Simulation summary

crystal  symmetry  method  result
rhombohedral MnHf4P6O24  R-3  r2SCAN+U shifted to the HSE06 gap  RI (long-wavelength limit) 1.66; clamped-ion dielectric permittivity ε(∞) 2.75; index of refraction at 589 nm 1.67; long-wavelength refractive-index anisotropy 0.009; birefringence (λ = 589 nm) 0.009; V_d 58
rhombohedral LaLi2KCl6  R3  r2SCAN+rVV10 shifted to the HSE06 gap  RI (long-wavelength limit) 1.70; clamped-ion dielectric permittivity ε(∞) 2.88; index of refraction at 589 nm 1.72; long-wavelength refractive-index anisotropy 0.015; birefringence (λ = 589 nm) 0.015; V_d 49
tetragonal ZrCrF6  I4/mmm  r2SCAN+U shifted to the HSE06 gap  RI (long-wavelength limit) 1.44; clamped-ion dielectric permittivity ε(∞) 2.06; index of refraction at 589 nm 1.45; long-wavelength refractive-index anisotropy 0.012; birefringence (λ = 589 nm) 0.012; V_d 51
triclinic Mo3InMgLiO12  P-1  r2SCAN shifted to the HSE06 gap  RI (long-wavelength limit) 1.91; clamped-ion dielectric permittivity ε(∞) 3.63; index of refraction at 589 nm 1.95; long-wavelength refractive-index anisotropy 0.029; birefringence (λ = 589 nm) 0.031; V_d 29
AgInGa4Te8  C2  r2SCAN+rVV10 shifted to the HSE06 gap  RI (long-wavelength limit) 3.07; clamped-ion dielectric permittivity ε(∞) 9.42; index of refraction at 589 nm 3.81; long-wavelength refractive-index anisotropy 0.039; birefringence (λ = 589 nm) 0.110; absorption threshold for vertical transitions at α = 1 μm⁻¹ 1.65 eV
orthorhombic UNa3Se4  Cmmm  r2SCAN+rVV10 shifted to the HSE06 gap  RI (long-wavelength limit) 2.42; clamped-ion dielectric permittivity ε(∞) 5.87; index of refraction at 589 nm 2.75; long-wavelength refractive-index anisotropy 0.329; birefringence (λ = 589 nm) 0.415; absorption threshold for vertical transitions at α = 1 μm⁻¹ 1.92 eV
rhombohedral Ti4ZrSr5O15  R-3m  r2SCAN shifted to the HSE06 gap  RI (long-wavelength limit) 2.17; clamped-ion dielectric permittivity ε(∞) 4.70; index of refraction at 589 nm 2.24; long-wavelength refractive-index anisotropy 0.001; birefringence (λ = 589 nm) 0.000; V_d 21
monoclinic C10H8MnO6  C2/c  r2SCAN+rVV10 shifted to the HSE06 gap  RI (long-wavelength limit) 1.74; clamped-ion dielectric permittivity ε(∞) 3.01; index of refraction at 589 nm 1.79; long-wavelength refractive-index anisotropy 0.291; birefringence (λ = 589 nm) 0.346; V_d 14